r²SCAN ΔSCF on r²SCAN+rVV10 geometries predicts that a Cl atom (in Cl3Ti; bonded to Ti) of the adsorbed product of the step TiCl4 → TiCl3* + Cl* on clean β-Ga2O3(010) surface (0.73 nm⁻² coverage) (remark: its lab check passed, but had no case like this; the surface is metastable, as it has a lower form; the product may have lower forms) has a Cl 2p3/2 core-level binding energy (CLBE, from the surface's pre-adsorption vacuum level, aligned to one measured peak) of 205.03 eV. PBEsol ΔSCF on r²SCAN geometries gives an added Cl atom (bonded to 2 Al at 2.22 to 2.49 Å and 1 Mo at 2.48 Å; 2.2 Å into the amorphous Al2O3 from the electrode's outer plane) at interstitial Cl (2.2 Å into the amorphous Al2O3 from the electrode's outer plane) in a stack of Mo(110)/a-Al2O3/Mo(110) stack with 6.2 extra O atoms per nm² (remark: atoms' shifts narrowly missed their lab check; one small model of the interface; the stack has a lower, rebuilt form; includes a wider rearrangement of the stack; the oxide's binding energies are probably too high) a Cl 2p3/2 XPS peak position in binding energy (E_F = 0, calibrated to one measured peak) of 199.86 eV. HSE06 ΔSCF on r²SCAN+rVV10 geometries gives a Cl atom (bonded to Mo) of intact adsorbed MoO2Cl2 on Si0.5Ge0.5(100)-p(2×2) (clean, asymmetric-dimer model) (0.82 nm⁻² coverage) (remark: its lab check passed, but had no case like this; one random arrangement of the alloy; at best metastable, as a reacted form is lower; less sure, as electrons probably drifted into a level that the hole pulls down) a Cl 2p3/2 core-level binding energy (CLBE, from the surface's pre-adsorption vacuum level, aligned to one measured peak) of 203.38 eV. r²SCAN ΔSCF on r²SCAN+rVV10 geometries gives a Cl atom (bonded to Al, and to Al of the surface; Cl-Al 2.39 Å, Cl-surface Al 2.24 Å) of intact adsorbed AlCl3 on F-covered AlN(0001) (3 F per 4 topmost Al) (1.00 nm⁻² coverage) (remark: its lab check passed, but had no case like this; the slab has an unscreened polarization field; partly dissociated, with a bond stretched by over 18%; the slab's own field lowers the top's lines by roughly 0.55 eV against the substrate's; at best metastable, as a reacted form is lower; a bond of the surface opens) a Cl 2p3/2 core-level binding energy (CLBE, from the surface's pre-adsorption vacuum level, aligned to one measured peak) of 205.69 eV. PBEsol ΔSCF on r²SCAN+rVV10 geometries predicts that a surface Cl atom (bonded to Cl and Ti; 0.1 Å above the adsorbate-free surface's top heavy atom) beside reacted F2 (split into 2 × F (on Ti)) on chlorinated rutile TiO2(110), with 2.6 terminal Cl and 2.6 bridging Cl per nm² (coverage 0.87 per nm²) (remark: its lab check passed, but had no case like this; other products may be lower; less sure, as electrons probably drifted into a level that the hole pulls down) has a Cl 2p3/2 core-level binding energy (CLBE, from the surface's pre-adsorption vacuum level, aligned to one measured peak) of 206.25 eV. PBEsol ΔSCF on r²SCAN+rVV10 geometries predicts that a Cl atom (bonded to B; one of 3 alike) of intact adsorbed BCl3 on amorphous Si2N2O with 1.7 NH2, 3.4 OH and 3.4 NH per nm² (coverage 0.85 per nm²) (remark: its lab check passed, but had no case like this; one small patch, and a learned potential made the glass; the surface is metastable, as it has a lower form; a bond of the surface opens) has a Cl 2p3/2 core-level binding energy (CLBE, from the surface's pre-adsorption vacuum level, aligned to one measured peak) of 203.31 eV. PBEsol ΔSCF on r²SCAN+rVV10 geometries predicts that a Cl atom (in Cl4Ta; bonded to Ta, and to Zr of the surface; accepting an H bond from O; Cl-Ta 2.63 Å, Cl-surface Zr 2.75 Å) of the adsorbed product of the step O-H* + TaCl5 → O-TaCl4* + HCl on (-111)-oriented monoclinic ZrO2 after surface hydroxylation (4.5 × 10¹⁴ OH/cm² in bridging sites) (0.75 nm⁻² coverage) (remark: its lab check passed, but had no case like this; the product may have lower forms) has a Cl 2p3/2 core-level binding energy (CLBE, from the surface's pre-adsorption vacuum level, aligned to one measured peak) of 203.14 eV. r²SCAN ΔSCF on r²SCAN+rVV10 geometries predicts that a surface Cl atom (bonded to Si of the adsorbate; 1.7 Å above the adsorbate-free surface's top heavy atom) beside reacted SiH2 (turned into ClH2Si (with Cl from the slab, on Si)) on Si(100)-(2×1), with one Cl on each dimer atom (coverage 0.85 per nm²) (remark: its lab check passed, but had no case like this; other products may be lower) has a Cl 2p3/2 core-level binding energy (CLBE, from the surface's pre-adsorption vacuum level, aligned to one measured peak) of 204.80 eV. PBEsol ΔSCF on r²SCAN+rVV10 geometries gives a Cl atom (in Cl2Ti; bonded to Ti, and to Ti of the surface; one of 2 alike) of the adsorbed product of the step TiCl3* → TiCl2* + Cl* (earlier: TiCl4 dissociates at its bond to Cl) on bare (100) face of TiN (0.86 nm⁻² coverage) (remark: its lab check passed, but had no case like this; the product may have lower forms) a BE(Cl 2p3/2) relative to the Fermi edge with single-line experimental calibration of 199.37 eV. PBEsol ΔSCF on r²SCAN+rVV10 geometries gives a Cl atom (bonded to Al of the surface; accepting 2 H bonds from O) of reacted SiMe3Cl (split into C3H9Si (on O) and Cl (on Al)) on hydroxyl-terminated alpha-Al2O3(1-102) with 4.1 terminal and 4.1 bridging OH groups per square nanometer (0.82 nm⁻² coverage) (remark: its lab check passed, but had no case like this; other products may be lower) a Cl 2p3/2 core-level binding energy (CLBE, from the surface's pre-adsorption vacuum level, aligned to one measured peak) of 203.65 eV. PBEsol ΔSCF on r²SCAN+rVV10 geometries predicts that a Cl atom (bonded to Hf of the surface) of reacted SiMe2Cl2 (split into C2H6ClSi (on O) and Cl (on Hf)) on amorphous HfO2 with 6.7 OH per nm² (coverage 0.84 per nm²) (remark: its lab check passed, but had no case like this; one small patch, and a learned potential made the glass; other products may be lower) has a Cl 2p3/2 core-level binding energy (CLBE, from the surface's pre-adsorption vacuum level, aligned to one measured peak) of 202.85 eV. RPBE ΔSCF on r²SCAN+rVV10 geometries predicts that a Cl atom (in Cl4Ta; bonded to Ta, and to 2 Co of the surface; one of 2 alike) of the adsorbed product of the step TaCl5 → TaCl4* + Cl* on bare Co(0001) (coverage 1.19 per nm²) (remark: its lab check passed, but had no case like this; the product may have lower forms) has a BE(Cl 2p3/2) relative to the Fermi edge with single-line experimental calibration of 199.00 eV. PBEsol ΔSCF on r²SCAN+rVV10 geometries gives a Cl atom (in Cl2Mo; bonded to Mo; Cl-Mo 2.27 Å) of the adsorbed product of the step O-H* + (O)2MoCl3* → (O)3MoCl2* + HCl (earlier: MoCl5 binds at O-H and loses Cl as HCl, then the grafted group loses Cl as HCl to another O-H) on a-SiO2 with OH coverage of 4.1 nm⁻² (0.69 nm⁻² coverage) (remark: its lab check passed, but had no case like this; one small patch, and a learned potential made the glass; the surface is metastable, as it has a lower form; the product may have lower forms) a Cl 2p3/2 core-level binding energy (CLBE, from the surface's pre-adsorption vacuum level, aligned to one measured peak) of 204.78 eV. r²SCAN ΔSCF on r²SCAN+rVV10 geometries predicts that a Cl atom (in Cl3W; bonded to W) of the adsorbed product of the step WCl4* → WCl3* + Cl* (earlier: WCl5 dissociates at its bond to Cl) on adsorbate-free Ir (111) facet (0.98 nm⁻² coverage) (remark: its lab check passed, but had no case like this; the product may have lower forms; a charge-transfer final state, so the main line may lie higher) has a BE(Cl 2p3/2) relative to the Fermi edge with single-line experimental calibration of 197.72 eV. RPBE ΔSCF on r²SCAN+rVV10 geometries predicts that a Cl atom (bonded to 3 Ta of the surface; one of 2 alike) of the adsorbed product of the step WCl4* → WCl3* + Cl* (earlier: WCl5 dissociates at its bond to Cl) on adsorbate-free Ta (110) facet (0.81 nm⁻² coverage) (remark: its lab check passed, but had no case like this; the product may have lower forms) has a BE(Cl 2p3/2) relative to the Fermi edge with single-line experimental calibration of 199.72 eV. RPBE ΔSCF on r²SCAN+rVV10 geometries predicts that a Cl atom (bonded to In, and to Cu of the surface; one of 3 alike) of intact adsorbed InCl3 on adsorbate-free Cu (111) facet (1.14 nm⁻² coverage) (remark: its lab check passed, but had no case like this; at best metastable, as a reacted form is lower) has a BE(Cl 2p3/2) relative to the Fermi edge with single-line experimental calibration of 197.87 eV.